We ran r²SCAN on Ga3In3Sn [R-3] and found that its d_NN(Ga–Ga) is 2.71 angstrom, its nearest-neighbour bond length d(In–Ga) is 2.90 angstrom and its nearest-neighbour bond length d(Ga–Sn) is 2.94 angstrom.